DFT results

amorphous phase of Si<sub>4</sub>O<sub>5</sub>N<sub>2</sub>, reaction Si-O + H2O → Si-OH + H-O of one molecule with one Si-O bond, local geometry of one 1.67 Å bond selected for low product-state energy: target Si linked to 3 O and 1 N, outgoing O to 2 Si with a bridging angle of 91° by PBE0-D3(BJ) on r2SCAN+rVV10 geometries (remark: a learned potential made the glass) => theoretical supercell bandgap at the Γ point prior to insertion of the molecule 6.07 eV, theoretical HOMO–LUMO gap of the reactant-complex cell at Γ 6.18 eV, theoretical E<sub>g</sub> (supercell, Γ, product state) 6.17 eV
ionizing electron–Ir(CO)<sub>3</sub>(NO) collision producing Ir(CO)<sub>2</sub>(NO) + CO⁺ + 2e in the gas phase by PBE0-D3(BJ)//ωB97X-D3(BJ) (remark: not checked against measurements) => 0 K thermochemical threshold energy 15.46 eV
Ta in place of Li at the 180° domain wall on (11-20) in R3c LiNbO3, the Y wall, charge +4, defect at (0.25, 0.25, 0.25) of the non-polar parent's rhombohedral cell, one defect per 82 Å² of wall by LDA on r2SCAN+rVV10 geometries (remark: not checked against measurements; a deeper place may be missing; uncorrected for its images' field, which can attract the wall) => defect–wall interaction energy, with attraction counted as positive 0.060 eV
Ru [P63/mmc], interstitial Br, under 1 bar each of HBr and H2, if no compound forms by PBEsol on rescaled r2SCAN geometries (remark: not checked against measurements; the small cell strains the interstitial, raising its energy) => log₁₀ c<sub>eq</sub> (dissolved Br atoms per host atom, T = 100 °C) -139.9, log₁₀ c<sub>eq</sub> (dissolved Br atoms per host atom, T = 400 °C) -80.1, log₁₀ c<sub>eq</sub> (dissolved Br atoms per host atom, T = 800 °C) -52.3